* Ba2SrPbSe4 in P2/m, +1.5% biaxial strain in the (001) plane: PET-OMat-S (machine-learned potential) volume 34 Å³/atom
* InGaAs2 in I-42d: vdW-DF-cx (remark: doubtful: it includes the strain energy of another functional's geometry) formation energy -0.2 eV/atom
* Zr₂Ru in P-3m1: HSE12 theoretical band gap 0.0 eV
* Li4CdN2 in R-3m: PET-OMAD-S (machine-learned potential) (remark: without LO-TO splitting) highest zone-center phonon 619 cm-1